Crystal & Case & Theory & Remark & Result \\
\hline
a-GaZnO (Ga:Zn = 1:2) & Ga atom (bonded to 4 O at 1.86 to 1.87 Å), no defects, quench #3 & r2SCAN with semicore states & such values missed their lab check; a learned potential made the glass; the sign means little, as η is near 1 & NQCC C_Q for Ga-71 11.3 MHz \\
amorphous SiO2 on amorphous InGaZnO4 (model 2) & O atom (bonded to 2 Si at 1.60 to 1.64 Å with an angle of 123°; 3.5 Å from the defect's centre; 5.9 Å into the amorphous SiO2 from the other interface) at an O vacancy (charge 0; 5.7 Å into the amorphous SiO2 from the interface) in a stack & hybrid DFT (HSE06) & one small model of the interface & IAO partial charge on O in the ground state -0.95 e \\